First-principles data

| Compound | Space group | System | Functional | Result | experiment |
|---|---|---|---|---|---|
| CoRhNi6 | P4/mmm | - | MACE-MPA-0 (machine-learned potential) | shear modulus (Hill average) 98.39 GPa; Young's modulus (Hill average) 256.5 GPa; elastic constant C11 369.4 GPa; elastic constant C12 108.5 GPa; elastic constant C13 176.1 GPa; elastic constant C33 295.2 GPa | - |
| Au5Mg | P-62m | - | PBEsol | formation energy -0.3 eV/atom | - |
| B2 MnNi | Pm-3m | uniaxial strain ∥ [001]: -2% | PBEsol+DMFT | largest lasting moment of a d shell in the paramagnet 3.527 μB; largest instantaneous moment of a d shell 3.680 μB | - |
| CdI2-type FeBr2 | - | 120° magnetic spiral | LDA | density of states within about 0.4 eV of the Fermi level 1.217 states/eV per atom; largest spin moment on one atom 3.248 μB; energy relative to the parallel start 110.1 meV per Fe atom | FeBr2 (hexagonal, P-3m1): ordered moment = 4.4 μB (for Fe, neutron diffraction) |